First-principles data

crystal; case; theory; remark; result
reaction Al(iPr-amd)(CH3)2* → Al(iPr-amd)(CH3)* + CH3* on Cu(111); iPr-amd: N,N'-diisopropylacetamidinate; harmonic transition-state theory on r²SCAN+rVV10//rev-vdW-DF2; the same calculation in rev-vdW-DF2 missed its lab check on barriers; log10 of the reactive sticking coefficient at 300 °C -1.9
HI* dissociation into H* and I* on Cl-covered Ir(111) (7.8 Cl atoms nm⁻²); slab cell with a surface area of 1.03 nm²; harmonic transition-state theory on RPBE//rev-vdW-DF2; "the search may have missed a lower arrangement of the layer; any barrier to entering the layer is left out"; log10 of the probability of reaction per impinging gas molecule at 300 °C, provided the layer does not block it -10.2
SiCl4(ads) → SiCl3(ads) + Cl(ads) on Si-terminated CoSi2(111), iPr-dad-precovered at 0.7 nm⁻²; 1.49 nm² cell, iPr-dad: 1,4-diisopropyl-1,4-diazabutadiene; harmonic transition-state theory on RPBE//rev-vdW-DF2; may be too fast, as any rise to the separated fragments isn't counted; log10 of the probability of reaction per impinging gas molecule at 300 °C, provided the layer does not block it -18.1
CH3CH2I* decomposition to C2H5* and I* on the (110) face of molybdenum carrying 2.3 acetylacetonate groups per square nanometer; 1.75 nm² cell, acac: acetylacetonate; harmonic transition-state theory on optB88-vdW//rev-vdW-DF2; "the same calculation in rev-vdW-DF2 missed its lab check on clean surfaces' barriers; the layer has a lower arrangement that the search missed; any barrier to entering the layer is left out"; log10 of the probability of reaction per impinging gas molecule at 300 °C, provided the layer does not block it -0.3
WO2Cl2* dissociation into WOCl2* and O* on the Si-terminated (112) surface of tetragonal WSi2 with 5.6 preadsorbed I atoms per nm²; slab cell with a surface area of 1.24 nm²; harmonic transition-state theory on rev-vdW-DF2; "this method missed its lab check on clean surfaces' barriers; the surface itself rearranges; counts from the reactant's rearranged layer; the top may be too high, as its layer is in a higher form than the reactant's; may include a further rebuilding of the surface; may be too fast, as any rise to the separated fragments isn't counted"; log10 of the probability of reaction per impinging gas molecule at 300 °C, provided the layer does not block it -1.9
splitting of surface-bound SiH2I2 into surface-bound SiHI2 and H on the Co/Si-terminated (100) face of CoSi already carrying 8.5 adsorbed chlorine atoms per square nanometer; slab cell with a surface area of 1.17 nm²; harmonic transition-state theory on rev-vdW-DF2; "this method missed its lab check on clean surfaces' barriers; the layer rearranges into a higher form than its reference, and a lower one may exist"; log10 of the probability of reaction per impinging gas molecule at 300 °C, provided the layer does not block it -15.7
reaction Ru(dmpd)2* → Ru(CH3C(CH2)CHC(CH2)CH2)(dmpd)* + H* on Ru(10-15) precovered with 1.2 dmpd per nm²; 1.69 nm² cell, dmpd: 2,4-dimethylpentadienyl; harmonic transition-state theory on r²SCAN+rVV10//rev-vdW-DF2; "the same calculation in rev-vdW-DF2 missed its lab check on clean surfaces' barriers; may be too fast, as any rise to the separated fragments isn't counted"; log10 of the probability of reaction per impinging gas molecule at 300 °C, provided the layer does not block it 0.0
reaction Sc(N(CH3)2)3* → Sc(N(CH3)2)2* + N(CH3)2* on Al/Sc-terminated Al3Sc(111) precovered with 3.4 CH3CH(CH2)CH3 per nm²; slab cell with a surface area of 2.03 nm²; harmonic transition-state theory on RPBE//rev-vdW-DF2; "the saddle has no imaginary mode on a rigid slab; may be too fast, as any rise to the separated fragments isn't counted"; log10 of the probability of reaction per impinging gas molecule at 300 °C, provided the layer does not block it -48.3
RhCl(CO)2* dissociation into RhCl(CO)* and CO* on Al-precovered Rh(111) (11.9 Al/nm²); slab cell with a surface area of 1.01 nm²; harmonic transition-state theory on optB88-vdW//rev-vdW-DF2; "the same calculation in rev-vdW-DF2 missed its lab check on clean surfaces' barriers; the search may have missed a lower arrangement of the layer; may be too fast, as any rise to the separated fragments isn't counted"; log10 of the reactive sticking coefficient at 300 °C 0.0
reaction SiHCl3* → SiCl3* + H* on Si-terminated IrSi(011) (axes b < a < c) precovered with 3.8 PF3 per nm²; slab cell with a surface area of 1.57 nm²; harmonic transition-state theory on RPBE//rev-vdW-DF2; may be too fast, as any rise to the separated fragments isn't counted; log10 of the probability of reaction per impinging gas molecule at 300 °C, provided the layer does not block it -18.7
reaction Ti(N(CH3)2)2Cl2* → Ti(N(CH3)2)2Cl* + Cl* on Al-terminated Al3Ti(110) precovered with 2.9 CH3CH(CH2)CH3 per nm²; slab cell with a surface area of 1.4 nm²; harmonic transition-state theory on rev-vdW-DF2; "this method missed its lab check on clean surfaces' barriers; the barrier may be too high, as the path starts above the reactants' lowest state; the layer rearranges into a higher form than its reference, and a lower one may exist; the search may have missed a lower arrangement of the layer; may be too fast, as any rise to the separated fragments isn't counted"; log10 of the probability of reaction per impinging gas molecule at 300 °C, provided the layer does not block it -5.7
SiH3N(CH3)2* → SiH2N(CH3)2* + H* on Mo-precovered, Si-terminated Mo3Si(110) (17.7 Mo/nm²); slab cell with a surface area of 1.35 nm²; harmonic transition-state theory on RPBE//rev-vdW-DF2; "the saddle is mainly another motion than the bond's breaking; may be too fast, as any rise to the separated fragments isn't counted"; log10 of the reactive sticking coefficient at 300 °C 0.0